Calculated properties

Si, yttrium interstitial defect, most favourable atomic arrangement for each defect charge by hybrid DFT (HSE06) (remark: the spin is unsure; a charge isn't stable at this strain) → ΔE_f at +2% biaxial strain in the (001) plane, lowest-energy defect orientation, q = 0 -299 meV